N replacing O near the interface of an amorphous Al<sub>2</sub>O<sub>3</sub> layer on amorphous InGaZnO<sub>4</sub>, 5.2 Å deep in the a-Al<sub>2</sub>O<sub>3</sub> layer measured from interface 2, bonded to 3 Al; HISS (remark: one site in one model; a nearby site is lower; a lower state of another sort isn't counted; includes a wider rearrangement of the stack; not converged with the cell's size; an unsure charge correction; the same calculation in HSE06 missed its lab check); (+5/+4) charge transition level above the VBM of amorphous InGaZnO<sub>4</sub>: 1.73 eV; (+4/0) charge transition level above the VBM of amorphous InGaZnO<sub>4</sub>: 2.80 eV
model 2 of the a-SiO<sub>2</sub>/a-InGaZnO<sub>4</sub> interface with a nearby oxygen vacancy, distance from interface 1 into the amorphous SiO<sub>2</sub>: 0.4 Å; r²SCAN (remark: one site in one model; includes a wider rearrangement of the stack; the same calculation in HSE06 missed its lab check); (+2/0) charge transition level above the VBM of amorphous InGaZnO<sub>4</sub>: 0.72 eV